Simulation summary

r2SCAN+rVV10//rev-vdW-DF2 predicts that the reaction cyclo[C(CF3)CHC(CF3)OSiHO]* → SiHOC(CF3)(CHC(CF3)(O))* on Cu(111) (remark: not checked against measurements) has an energy of reaction with all species adsorbed separately of 0.85 eV.